Computed values

Task: estimate the r2SCAN result for orthorhombic yttrium lutetium tantalum oxide (YLu2TaO7) [Cmcm, No. 63] (+1.5% (001) biaxial strain).
Answer: mean atomic volume 13.1 A^3/atom

Task: estimate the MACE-MPA-0 (machine-learned potential) result for hexagonal ruthenium silicide (Ru2Si) [P-62m, No. 189].
Answer: mean atomic volume 13.0 A^3/atom